Calculations on gaseous CoOBr⁺ (quartet, rearranged, cation of: bromooxocobalt) with ωB97X-D3(BJ) yield a Co-O distance of 1.774 Å, a Co-Br distance of 2.458 Å and a Br-Co-O angle of 47 degrees.
Calculations on gaseous Co(OH) (name: hydroxocobalt) with ωB97X-D3(BJ) yield a Co-O distance of 1.777 Å.
Calculations on gaseous Co(OH)2 (name: dihydroxocobalt) with ωB97X-D3(BJ) yield a Co-O distance (center to ligand) of 1.756 Å and a O-Co-O angle of 180 degrees.